Calculations on orthorhombic Nb2Au (Fmmm) with HSE12 yield a bulk modulus of 187 GPa. With DFT-LDA, we obtain for trigonal Fe2Te (P-3m1) a bulk modulus of 68 GPa. With SevenNet-0 (machine-learned potential), we obtain for hexagonal Y3NiPtAg3 (P-62c) a bulk modulus of 81 GPa. Calculations on Bi2Te2O7 (C2/m) with MACE-MPA-0+D3(BJ) (machine-learned potential) yield a bulk modulus of 48 GPa. Calculations on monoclinic Pb2SrCaTe4 (P2/m) with r2SCAN meta-GGA yield a bulk modulus of 40 GPa. Calculations on tetragonal Ba4Rh2AgAuN2 (I4/mmm) with optB88-vdW yield a bulk modulus of 61 GPa. With GGA-PBEsol, we obtain for tetragonal RhNiCu2 (I-4m2) a bulk modulus of 209 GPa. With PET-OMat-S (machine-learned potential), we obtain for tetragonal Hf2Ni2Au (P4/mbm) a bulk modulus of 162 GPa. With GGA-PBEsol, we obtain for monoclinic Tl5Cl3Br2 (C2/m) a bulk modulus of 19 GPa. With SevenNet-0 (machine-learned potential), we obtain for monoclinic Y6N5F (C2/m) a bulk modulus of 146 GPa. With GGA-PBEsol, we obtain for Zr3N2 (Immm) a bulk modulus of 195 GPa. Calculations on Ni2HfGe2 (P4/nmm) with GGA-PBEsol yield a bulk modulus of 161 GPa. With GGA-PBEsol, we obtain for cubic Ca2SiGeO6 (Fm-3m) a bulk modulus of 211 GPa. Calculations on orthorhombic SrCoRh4P2 (Immm) with r2SCAN meta-GGA yield a bulk modulus of 170 GPa. Calculations on trigonal Y3PtZn2 (P-3m1) with GGA-PBEsol yield a bulk modulus of 85 GPa. With MACE-MPA-0 (machine-learned potential), we obtain for monoclinic Hf2ZrO (C2) a bulk modulus of 170 GPa. With MACE-MPA-0 (machine-learned potential), we obtain for HgZn3Te4 (Cm) a bulk modulus of 42 GPa. With GGA-PBEsol, we obtain for tetragonal Ba5O4 (I4/m) a bulk modulus of 50 GPa. With GGA-PBEsol, we obtain for rhombohedral MgBe2Zn2S5 (R3m) a bulk modulus of 78 GPa. Calculations on Ta3Nb2Au (Cmmm) with SevenNet-l3i5 (machine-learned potential) yield a bulk modulus of 188 GPa. With r2SCAN meta-GGA, we obtain for Cu8SnGe (P422) a bulk modulus of 120 GPa. With GFN1-xTB (tight binding), we obtain for monoclinic InAl3P2As2 (Cm) a bulk modulus of 65 GPa. Calculations on orthorhombic Ti8SnGeN4O2 (Imm2) with MACE-MPA-0 (machine-learned potential) yield a bulk modulus of 163 GPa. With HSE06 hybrid DFT, we obtain for tetragonal NiAu2Zn3 (P4/mmm) a bulk modulus of 130 GPa.